pre-perovskite PbTiO3, -3.6% uniaxial strain along [001] by r²SCAN → strain energy Es 10.02 meV/atom, uniaxial stress (tension positive) -5.875 GPa
intermetallic Zr3TaPt4Pd8 (I4/mmm, No. 139) by PET-OMat-S (machine-learned potential) → incompressibility 189 GPa
Fr3K2AgSbP (R3m, No. 160) by AK13 → computed VBM–CBM gap 2.45 eV
zirconium sulfide (ZrS) (P6_3/mmc, No. 194) by LDA → N(E) within ~0.2 eV of EF 0.390 states/eV per atom, average Fermi velocity 4.030 10⁵ m/s, ΔE relative to P4/nmm -131.6 meV/atom
intermetallic ZrNbPt2Pd4 (P4/mmm, No. 123) by TM (remark: doubtful: it includes the strain energy of another functional's geometry) → formation energy per atom -0.63 eV/atom
magnesium mercury cadmium telluride (MgHgCdTe3) (P3m1, No. 156) by LDA → volume 33.5 Å^3/atom
Mo2ZrS4Te2 (P-3m1) by HSE06 (remark: doubtful: it includes the strain energy of another functional's geometry) → formation energy per atom -0.75 eV/atom
CsMg4SbBi2 (P4/mmm, No. 123) by MACE-MPA-0+D3(BJ) (machine-learned potential) → Voigt–Reuss–Hill shear modulus 14.55 GPa, Young's modulus E in the Hill approximation 37.04 GPa, elastic stiffness constant C11 49.92 GPa, elastic stiffness constant C12 20.77 GPa, elastic stiffness constant C13 17.81 GPa, elastic stiffness constant C33 35.58 GPa
C20H18 (C2, No. 5) by PBEsol+D3(BJ) → computed VBM–CBM gap 2.93 eV
CuCNTe (P6_3mc, No. 186) by LDA → harmonic mean of the directional hole effective masses 0.315 mₑ, Voigt–Reuss–Hill shear modulus 12.31 GPa, Young's modulus E in the Hill approximation 33.98 GPa, elastic stiffness constant C11 53.87 GPa, elastic stiffness constant C12 34.19 GPa
W3GaC2 (P63/mmc) by PET-OMat-S (machine-learned potential) → incompressibility 223 GPa
In2Al2PAs3 (P3m1, No. 156) by GAM → volume 26.2 Å^3/atom
Mg2CuAs2O8 (P-1, No. 2) by HSE06 → net magnetic moment μ 0.08 μB/atom
chromium niobium oxide (CrNbO3) (R-3, No. 148) by LDA → N(E) within ~0.2 eV of EF 0.449 states/eV per atom, spin polarization around the Fermi energy 15.47 %, maximum local spin moment 2.201 Bohr magnetons
La4Sc4Ge4CN (Cmmm), +2.4% uniaxial strain along [100] by r²SCAN → volume 23.0 Å^3/atom
ZrRuCoGa (F-43m) by HSE06 → formation energy per atom -0.57 eV/atom